{"formula": "Cs3In5Cl12", "sg": "Im-3m", "case": "(110) facet", "xc": "r2SCAN+rVV10", "remark": "perhaps lowered by a distortion", "γ_surf [J/m²]": 0.14}
{"formula": "Li3PSe4", "sg": "Pmn21", "case": "(110) facet", "xc": "r2SCAN+rVV10", "γ_surf [J/m²]": 0.30}
{"formula": "LaAlF6", "sg": "R-3m", "case": "(10-10) surface", "xc": "r²SCAN", "γ_surf [J/m²]": 0.59}
{"formula": "AsSF", "sg": "P212121", "case": "(101) facet", "xc": "r2SCAN+rVV10", "γ_surf [J/m²]": 0.19}
{"formula": "Ba6SrBi3F8", "sg": "Pbam", "case": "(012) surface", "xc": "r2SCAN+rVV10", "γ_surf [J/m²]": 0.66}
{"formula": "Bi3IrO7", "sg": "Cmcm", "case": "(111) surface", "xc": "r²SCAN", "γ_surf [J/m²]": 0.66}
{"formula": "SrCl2F4", "sg": "Fddd", "case": "(110) facet", "xc": "r²SCAN", "γ_surf [J/m²]": 0.19}
{"formula": "Ta9Os8AuSn3Sb6", "sg": "P31m", "case": "(2-1-11) facet", "xc": "r²SCAN", "remark": "may be polar", "γ_surf [J/m²]": 1.98}
{"formula": "Mn2B2H", "sg": "I41/amd", "case": "(107) surface", "xc": "r²SCAN", "γ_surf [J/m²]": 1.26}
{"formula": "Hf3TiPt4Sn4", "sg": "P-43m", "case": "(221) surface", "xc": "r²SCAN", "remark": "may be polar", "γ_surf [J/m²]": 1.92}
{"formula": "ScCo4In", "sg": "F-43m", "case": "(210) facet", "xc": "r²SCAN", "γ_surf [J/m²]": 2.02}
{"formula": "Zr3Ti5Re", "sg": "P1", "case": "(-211) facet", "xc": "r²SCAN", "γ_surf [J/m²]": 2.01}
{"formula": "Cs4HgCdSn2", "sg": "Pmma", "case": "(031) facet", "xc": "r2SCAN+rVV10", "γ_surf [J/m²]": 0.38}
{"formula": "Ca2AlSbO6", "sg": "P21/c", "case": "(11-2) facet", "xc": "r²SCAN", "γ_surf [J/m²]": 1.60}
{"formula": "Hf3P4", "sg": "I-43d", "case": "(310) facet", "xc": "r²SCAN", "γ_surf [J/m²]": 1.09}
{"formula": "BaLaY3Si3O13", "sg": "P21", "case": "(11-2) facet", "xc": "r²SCAN", "remark": "perhaps lowered by a distortion", "γ_surf [J/m²]": 1.23}
{"formula": "TiGeO4", "sg": "I-4", "case": "(112) facet", "xc": "r²SCAN", "remark": "may be polar", "γ_surf [J/m²]": 1.79}
{"formula": "orthorhombic Bi2MoO6", "case": "(140) facet", "xc": "r2SCAN+U", "remark": "perhaps lowered by a distortion", "γ_surf [J/m²]": 0.53}
{"formula": "Au3AsS3", "sg": "R3c", "case": "(11-20) facet", "xc": "r2SCAN+rVV10", "γ_surf [J/m²]": 0.59}
{"formula": "Sb4AsTe4", "sg": "P-3m1", "case": "(01-13) facet", "xc": "r2SCAN+rVV10", "γ_surf [J/m²]": 0.32}
{"formula": "CaB2C2", "sg": "I4/mcm", "case": "(001) facet", "xc": "r²SCAN", "remark": "may be polar", "γ_surf [J/m²]": 1.88}
{"formula": "RbGa5SnP6", "sg": "P3m1", "case": "(11-21) facet", "xc": "r²SCAN", "remark": "may be polar", "γ_surf [J/m²]": 0.82}
{"formula": "TlGeTe2", "sg": "P21/c", "case": "(100) facet", "xc": "r2SCAN+rVV10", "γ_surf [J/m²]": 0.25}
{"formula": "ReRuP", "sg": "Pnma", "case": "(100) surface", "xc": "r²SCAN", "γ_surf [J/m²]": 2.09}
{"formula": "CsSb2O6", "sg": "Fd-3m", "case": "(411) surface", "xc": "r2SCAN+rVV10", "γ_surf [J/m²]": 0.78}
{"formula": "RuS", "sg": "P63/mmc", "case": "(10-12) surface", "xc": "r²SCAN", "remark": "perhaps lowered by a distortion", "γ_surf [J/m²]": 0.67}
{"formula": "Mg4Ni6Ge2O12(AsO4)", "sg": "Cm", "case": "(10-1) facet", "xc": "r²SCAN", "γ_surf [J/m²]": 1.09}
{"formula": "HfZnAl2", "sg": "P4/mmm", "case": "(101) facet", "xc": "r²SCAN", "γ_surf [J/m²]": 1.88}
{"formula": "(NO)(PF6)", "sg": "P1", "case": "(10-1) facet", "xc": "r2SCAN+rVV10", "γ_surf [J/m²]": 0.18}
{"formula": "Ca4MgS5", "sg": "Immm", "case": "(150) facet", "xc": "r²SCAN", "γ_surf [J/m²]": 0.49}
{"formula": "CsWOF6", "sg": "Cm", "case": "(010) facet", "xc": "r2SCAN+rVV10", "γ_surf [J/m²]": 0.19}
{"formula": "Ac2Ge2O7", "sg": "P21/c", "case": "(001) facet", "xc": "r²SCAN", "γ_surf [J/m²]": 0.72}